Computed values

formula; space group; case; functional; remark; ⁷³Ge isotropic HF parameter a [MHz]; b(⁷³Ge) (hyperfine tensor with A∥ = a + 2b) [MHz]
diamond-cubic Ge; Fd-3m; Sb on Ge's site next to a vacancy of Ge, at the measured lattice, charge -1, spin 1, about C3v symmetry, nucleus: Ge with 4 Ge at 2.45 to 2.48 Å, 4.26 Å from the atom with the most spin, mean of 6 alike; PBEsol on HSE06 geometries; "the ground state is unsure; probably depends on the cell's size; the isotropic part lacks core polarization"; -2.37; -0.89
tetragonal GeO2; -; manganese dopant on a germanium site (MnGe), charge 0, spin 3/2, about D2h symmetry, nucleus: Ge with 6 O at 1.87 to 1.91 Å, 2.87 Å from the atom with the most spin, mean of 2 alike; HSE06 hybrid DFT; the isotropic part lacks core polarization; -5.54; -0.25